According to optB86b-vdW on r2SCAN geometries, Cr substituting for Mo in molybdenum mononitride (MoN) (Pnma) has a magnetic moment of Cr of 0.99 μB.
At the optB86b-vdW on r2SCAN geometries level, vacancy-mediated migration of Cr in titanium trialuminide (TiAl3) (I4/mmm) (starting from Cr_Al + V_Al, lowest-energy pair with Cr moved to the Ti site) shows a magnetic moment of Cr (in the lowest state) of 1.72 μB.
At the optB86b-vdW on r2SCAN geometries level, Cr on Ti's site in Ti2N (P42/mnm) shows a magnetic moment of Cr of 0 μB.